Computed values

crystal & symmetry & theory & strongest infrared line wavenumber [cm-1] & integrated intensity of the strongest infrared absorption band [km/mol] & IR intensity summed over all modes [km/mol] & frequency of the highest polar LO mode [cm-1] \\
\hline
βI-lithium cobalt orthosilicate & - & r2SCAN+U and HSE06 & 897 & 665 & 4615 & 1013 \\
CdS$_4$Tm$_2$ & Fd$\bar{3}$m, no. 227 & DFT (r2SCAN) & 190 & 1934 & 2918 & 327 \\